Calculations on Sr$_{2}$YNbO$_{6}$ [P4/mmm] with LDA (remark: doubtful: it includes the strain energy of another functional's geometry) yield a formation energy of -3.5 eV/atom.